Computed values

Q: What does r2SCAN meta-GGA give for AgNi (space group I4₁/amd)?
A: The magnetic moment is 0.3 μ_B/atom.

Q: What does PET-OMAD-S (machine-learned potential) give for white tin (Sn) (-0.8% biaxial strain in the (001) plane)?
A: The lowest Γ-point phonon frequency excluding acoustic modes (imaginary reported as negative) is 43.03 1/cm.